First-principles data

- B in Pnnm: r²SCAN ΔH_f 0.03 eV atom⁻¹ [experimental value: B (amorphous): formation enthalpy = 3.8 kJ/mol (298.15 K, relative to crystalline boron)]
- W3Re in Pm-3n, (111) surface plane: r²SCAN surface formation energy 3.74 J/m2
- Li3Zn(CO3)(PO4) in P21: r²SCAN density 3.03 g/cc, energy above the lowest-energy combination of other phases 37 meV per atom, cohesive energy 5.00 eV atom⁻¹
- GaAl16As15S48 in Cm: HSE theoretical E_gap 1.97 eV